Computed values

Within r²SCAN, a two-dimensional (2D) nanosheet of silicon phosphide is found to have an ionization potential of 6.1 eV.
In3GaPAs3(010) surface [Cm] (slab thickness = 10.5 Å) was studied in r²SCAN, where its ionization potential equals 5.2 eV.
A (10-10) film of CsVMo2O8 (about 15 Å thick) was studied in HISS, where its ionization potential equals 5.6 eV.
CsAsH2(010) surface [Cm] (slab thickness = 14.8 Å) was studied in WC, where its ionization potential equals 3.2 eV.
Within PBEsol, CsTiTe2(001) surface [C2/c] (slab thickness = 5.9 Å) is found to have an ionization potential of 3.8 eV.
Within r²SCAN, NaAlSe2(010) surface [C2/c] (slab thickness = 4.4 Å) is found to have an ionization potential of 6.0 eV.
Within r2SCAN+rVV10, a sheet of Sn2Ge2S3Se5 [Pm] (1 layer) (remark: doubtful) is found to have an ionization potential of 6.4 eV.
The (100) surface of In2AlPAs2 [I-4m2] (4.2 Å film) was studied in TPSS, where its ionization potential equals 5.3 eV.
The (010) surface of Cd2HgSeTe2 [Cm] (4.5 Å film) was studied in LDA, where its ionization potential equals 5.6 eV.
Within rev-vdW-DF2, sodium peroxide(100) surface [Immm] (slab thickness = 12.5 Å) is found to have an ionization potential of 3.3 eV.
Ag2HgGeSe2Te2(110) surface [Fmm2] (slab thickness = 15.3 Å) was studied in r2SCAN+rVV10, where its ionization potential equals 5.3 eV.
Within optB86b-vdW, ordered PbS0.75Se0.25(100) surface [Pmmn] (slab thickness = 10.5 Å) is found to have an ionization potential of 4.5 eV.
In2NAs(110) surface [Pmc2_1] (slab thickness = 16.9 Å) was studied in BEEF-vdW, where its ionization potential equals 5.1 eV.
double perovskite Sr2LuNbO6(010) surface (slab thickness = 5.8 Å) was studied in r²SCAN, where its ionization potential equals 4.9 eV.
The (11-20) surface of InAl3As2Sb2 [R3m] (8.5 Å film) was studied in LDA, where its ionization potential equals 5.1 eV.
A two-dimensional (2D) nanosheet of AlGeTe3 was studied in HSE06, where its ionization potential equals 5.8 eV.
A two-dimensional (2D) nanosheet of ordered InSe0.5S0.5 [P6_3mc] (2-layer slab) was studied in HISS, where its ionization potential equals 6.6 eV.
Pb2SnSSe2(100) surface [Imm2] (slab thickness = 4.2 Å) was studied in r²SCAN, where its ionization potential equals 4.9 eV.
Within rVV10, a two-dimensional (2D) nanosheet of CuC4N2H4Cl2 [C2/m] (2-layer slab) is found to have an ionization potential of 5.8 eV.
Within LDA, a neutral Ag-on-Se antisite (3-fold site) in a sheet of AgBSe2 (32-atom cell) (remark: doubtful) is found to have an ionization potential of 4.4 eV.
The (100) surface of PbB2Se4 [I422] (14.8 Å film) was studied in r2SCAN+rVV10, where its ionization potential equals 5.8 eV.
The (11-20) surface of CsPdO6I [P312] (7.7 Å film) was studied in PBEsol, where its ionization potential equals 5.9 eV.
Si2CGe(010) surface [Cm] (slab thickness = 10.0 Å) was studied in PBEsol, where its ionization potential equals 4.9 eV.
Within BEEF-vdW, a two-dimensional (2D) nanosheet of Zr2Sn3S3Se7 [Cm] (2-layer slab) (remark: doubtful) is found to have an ionization potential of 6.2 eV.
Within HISS, the (11-20) surface of BaOsF6 [R-3] (11.2 Å film) is found to have an ionization potential of 7.6 eV.
Within HSE06, Zn2AlNO2(100) surface [Cmc2_1] (slab thickness = 9.5 Å) is found to have an ionization potential of 6.3 eV.
NaNpCO5(100) surface [Pmn2_1] (slab thickness = 4.9 Å) was studied in r²SCAN, where its ionization potential equals 4.3 eV.
Within r2SCAN+D3(BJ)-ATM, Ga2NP(110) surface [Pmc2_1] (slab thickness = 6.1 Å) is found to have an ionization potential of 5.7 eV.
BiSb3Te6(010) surface [P2_1/m] (slab thickness = 8.5 Å) was studied in rMS-RPBEl, where its ionization potential equals 4.7 eV.
Within LDA, the (010) surface of BiGaO3 [Pmc21] (11.8 Å film) is found to have an ionization potential of 5.9 eV.
Within r2SCAN+D3(BJ)-ATM, CdHfF6(001) surface [Fm-3m] (slab thickness = 12.6 Å) is found to have an ionization potential of 10.0 eV.
Within MGGAC, the (100) surface of LiCdPSe4 [I-4] (12.4 Å film) is found to have an ionization potential of 6.6 eV.